vacuum-separated Hf0.5Zr0.5O2 (010) slab containing 6 cation planes and constructed from the non-centrosymmetric orthorhombic structure (space group Pca2_1), P ∥ c, alternating Hf/Zr planes, 2 NH3(ads)/27 Å² on each face; PBEsol on r²SCAN+rVV10 geometries (remark: not checked against measurements; the bare film is only metastable); integral adsorption energy per NH3, starting from the uncovered film (negative for exothermic uptake): -1.229 eV
SiO2(101) (α-cristobalite, 4.9 single silanols/nm²), reaction O-H* + SiHMe3 → O-SiMe3* + H2 (first ligand exchange), simulation cell of area 1.63 nm²; HSE06-D3(BJ)//r²SCAN+rVV10 with a ωB97M-V cluster correction (remark: not checked against measurements); E(pre-reaction complex) − E(surface) − E(gas-phase reactant): -0.45 eV; E(separated products) − E(separated reactants): -1.42 eV; reaction energy ΔE from non-interacting reactants to adsorbed products, desorption not included: -1.50 eV; energy of desorption of the volatile reaction product: 0.08 eV